DFT results

Ru2Ta (I4_1/amd), (001) facet, t_film = 18.0 Å by r2SCAN+SOC → density of states N(E) averaged over approximately EF ± 0.2 eV 0.892 states/eV per atom
AgSbSn2 (R-3m), Ge-for-Sn substitution, 1 in every 14 substituted by DFT (r2SCAN) (remark: doubtful) → energy of substitution 0.4 eV
AgRhSr4, (010) film, roughly 14 angstroms thick, using the ordered phase's crystallographic axes, outermost strontium atoms replaced by lanthanum by HSEsol → work function 2.9 eV
CaGaGeRh2 (I4mm), Si-for-Ga substitution, 1 in every 5 substituted by DFT-PBEsol → energy of substitution -0.9 eV
MoNbS5SeTa (P1) by r2SCAN+D3(BJ) → compression modulus 54 GPa
WMoSTe2Se (Pm) by PET-OMat-S+D3(BJ) (machine-learned potential) → mean atomic volume 22 Å³ per atom
PSe3Sn4 (I4/mmm), (100) facet, t_film = 5.8 Å by DFT-PBEsol (remark: doubtful) → density of states N(E) averaged over approximately EF ± 0.2 eV 0.384 states/eV per atom
Cl6KNa2Y (R3), neutral Na vacancy defect (site 1 of 2), 30-site supercell by r2SCAN+D3(BJ) → net spin magnetic moment per cell 0.989 μ_B, largest single-site spin moment (m_max) 0.225 μ_B
CNb2SSe (P3m1), sheet, 3-layer stack by HSE06+D3(BJ) → calculated band gap 0.0 eV
C2Mn3 (R-3c) by PBEsol+DMFT → maximum PM-phase persistent d-shell moment 1.336 μ_B, instantaneous d-shell moment (maximum over sites) 2.317 μ_B, m*/m_band 2.863
Br2IK (R-3m), (11-20) facet, t_film = 7.9 Å by DFT (r2SCAN) → electron affinity χ 3.8 eV
Bi2MgO6 (P4_2/mnm), As-for-Bi substitution, 12.5% As-doped by hybrid DFT (HSE06) → calculated widest DOS gap near the Fermi level EF 1.185 eV, calculated energy gap between occupied and unoccupied states 1.185 eV; vs experimental value: undoped Bi2MgO6 (P42/mnm): optical gap = 1.8 eV (diffuse reflectance)
SSe3Sn3, neutral Sn-on-Se antisite defect (2-fold site) in a sheet, 28-site supercell by DFT-PBEsol (remark: doubtful) → electron affinity χ 4.4 eV
RuTaV2 (F-43m), (110) facet, t_film = 6.5 Å by DFT (r2SCAN) → E_surf 2.9 J/m^2
PdTa (P4/nmm), As-for-Pd substitution, 1 in every 16 substituted by DFT (r2SCAN) → lattice parameter a 3.297 Å, cell length c 6.047 Å, average bond length at the dopant site (14 nearest neighbors) 2.970 Å, relative change in volume per atom 0.265 %
AuBa2P (R-3m), (11-20) facet, t_film = 18.5 Å by DFT-PBEsol → E_surf 0.6 J/m^2